Zn2SnO4 (space group P4122), interstitial Au; DD-RSH-CAM (remark: this charge state isn't settled); distance from the Au atom to its nearest neighbour, O (charge +1): 1.92 Å